First-principles data

zirconium silicide (Zr₂Si) in I4/mcm, (101) face, 4.1 Å thick / AM05 (remark: doubtful: it includes the strain energy of another functional's geometry) / surface energy σ 2.25 J/m^2
PtCuAl2 in P21, (001) surface, 9.6 Å film / PET-MAD-S 1.6 (machine-learned potential) / surface energy σ 1.43 J/m^2
PtNi3Al4 in P4/mmm, (110) surface, 4.1 Å film / PBEsol / surface energy σ 1.73 J/m^2
CsRbTiF6 in P3m1, (11-20) surface, 12.1 Å film / PBEsol / surface energy σ 0.25 J/m^2
strontium nitride (Sr₂N) in R-3m, (11-20) face, 5.7 Å thick / MACE-MPA-0 (machine-learned potential) / surface energy σ 0.61 J/m^2
Zr3WRu2Si3 in Amm2, (010) surface, 17.8 Å film / PET-OMAD-S (machine-learned potential) / surface energy σ 2.53 J/m^2
sodium palladium carbide (Na₂PdC₂) in P-3m1, (11-20) face, 6.7 Å thick / LDA (remark: doubtful: it includes the strain energy of another functional's geometry) / surface energy σ 0.52 J/m^2
ordered AlP₀.₅As₀.₅(010) surface in Cm, 9.9 Å thick / r2SCAN (remark: doubtful: it includes the strain energy of another functional's geometry) / surface energy σ 0.94 J/m^2
ordered Cd₀.₅Zn₀.₅Te(11-20) surface in R3m, 6.8 Å thick / PET-MAD-S 1.6 (machine-learned potential) / surface energy σ 0.32 J/m^2
NaSi₂N₃(110) surface in Cmc2₁, 4.8 Å thick / CHGNet 0.3.0 (machine-learned potential) / surface energy σ 1.11 J/m^2
MoGeSi(110) surface in I4mm, 11.5 Å thick / vdW-DF-C09 (remark: doubtful: it includes the strain energy of another functional's geometry) / surface energy σ 2.40 J/m^2
TaWMo intermetallic in Fmm2, (010) face, 6.9 Å thick / EAM (force field) / surface energy σ 2.25 J/m^2
NiZnSn₂ intermetallic in P-3m1, (10-10) face, 10.8 Å thick / PBE (remark: doubtful: it includes the strain energy of another functional's geometry) / surface energy σ 0.74 J/m^2
titanium tantalum silicide (TiTaSi₄) in Amm2, (010) face, 5.3 Å thick / r2SCAN+SOC (remark: doubtful: it includes the strain energy of another functional's geometry) / surface energy σ 2.04 J/m^2
AgHF₂(10-10) surface in R-3m, 6.7 Å thick / r2SCAN / surface energy σ 0.31 J/m^2
InAl2P2As in P3m1, (11-20) surface, 8.0 Å film / PBEsol / surface energy σ 0.78 J/m^2
CuPt-ordered In₀.₅Ga₀.₅Sb(11-20) surface, 4.5 Å thick / LDA (remark: doubtful: it includes the strain energy of another functional's geometry) / surface energy σ 0.46 J/m^2
iridium nickel germanide (IrNiGe₂) in P2₁/m, (010) face, 3.6 Å thick / PBE (remark: doubtful: it includes the strain energy of another functional's geometry) / surface energy σ 1.07 J/m^2
RuCuAl₄ intermetallic in I422, (100) face, 8.9 Å thick / PET-OMat-S (machine-learned potential) / surface energy σ 1.56 J/m^2
anti-CdI2-type Ti₂O(11-20) surface, 4.5 Å thick / PBE / surface energy σ 2.07 J/m^2
ordered Hf₀.₅Zr₀.₅N(110) surface in P4/mmm, 6.8 Å thick / optB88-vdW (remark: doubtful: it includes the strain energy of another functional's geometry) / surface energy σ 1.75 J/m^2
scandium indium gallium oxide (ScInGa₂O₆) in P-3m1, (10-10) face, 5.7 Å thick / PBE (remark: doubtful: it includes the strain energy of another functional's geometry) / surface energy σ 0.75 J/m^2
Fe₃CoNi₂ intermetallic in Pmmm, (110) face, 8.2 Å thick / PBE / surface energy σ 2.15 J/m^2
Al₃As₂Sb(100) surface in Imm2, 8.3 Å thick / PBEsol / surface energy σ 0.71 J/m^2
Ti₂CuAl intermetallic in Pmmm, (110) face, 9.2 Å thick / r2SCAN / surface energy σ 1.89 J/m^2
Si₂CGe(100) surface in Pmn2₁, 8.5 Å thick / PBEsol / surface energy σ 1.20 J/m^2
Cs₂SnI₆ double perovskite(111) surface, 20.9 Å thick / AM05 (remark: doubtful: it includes the strain energy of another functional's geometry) / surface energy σ 0.06 J/m^2
CaHF in F-43m, (110) surface, 11.6 Å film / PBEsol (remark: doubtful: it includes the strain energy of another functional's geometry) / surface energy σ 0.60 J/m^2
ordered Ta₀.₂₅Nb₀.₇₅S₂(100) surface in Cmmm, 12.7 Å thick / r2SCAN / surface energy σ 0.41 J/m^2
NiAs-type SnCu(10-10) surface, 14.3 Å thick / PBEsol / surface energy σ 0.96 J/m^2
ordered ZnSe₀.₈Te₀.₂(100) surface in I-4m2, 4.1 Å thick / LDA (remark: doubtful: it includes the strain energy of another functional's geometry) / surface energy σ 0.50 J/m^2
CoNiAl in P3m1, (11-20) surface, 5.2 Å film / PBE / surface energy σ 2.01 J/m^2